Computed values

LAK gives W₂C (space group P3̄1m, #162) a V/N of 12.8 Å³/atom.
r2SCAN predicts that Sr₂AuO₂Cl (space group R3̄m, #166) has a formation enthalpy of -2.32 eV per atom.
r2SCAN gives Fr₂KYI₆ (space group Fm3̄m, #225) (remark: doubtful) an electron band mass of 1.18 m_0.
HSE06 predicts that Mg₂Hg₃S₄Se (space group R3m, #160) has a calculated smallest direct gap of 0.900 eV.
HSE06+D3(BJ) gives Hf₂SnS₃Se₃ (space group P3m1, #156) (+3% (0001) biaxial strain, out-of-plane dimension fixed) a calculated bandgap energy of 1.19 eV.
mBEEF predicts that Tl₂PdHgBr₆ (space group C2/m, #12) (remark: doubtful: it includes the strain energy of another functional's geometry) has a formation enthalpy of -0.76 eV per atom.
PET-OMat-S (machine-learned potential) predicts that CdAl₄As₄Te (space group R3m, #160) has an elastic stiffness constant C44 of 25.15 GPa, a Poisson's ratio (Hill) of 0.277, an aggregate compressional wave velocity V_P of 4.890 km/s, a polycrystalline shear wave velocity of 2.717 km/s and a Debye temperature from elastic constants of 305.7 K.
PET-OMat-S (machine-learned potential) gives TaPd2 (space group Immm) (-1.5% uniaxial strain along [001]) (remark: without LO-TO splitting) a highest phonon wavenumber at q = 0 (without LO–TO splitting) of 204 cm-1.